Simulation summary

## Rb2K2Sr3CaP4 (Fmm2)
HSE06 hybrid DFT results
calculated lowest direct band-gap energy E_dir: 1.901 eV

## SnSi7 (Cm, no. 8), biaxially strained by +1.6% in the (001) plane
HSE06 hybrid DFT results
calculated lowest direct band-gap energy E_dir: 1.061 eV
E(ε) − E(0): 6.170 meV atom⁻¹
mean in-plane stress (negative in compression): 2.798 GPa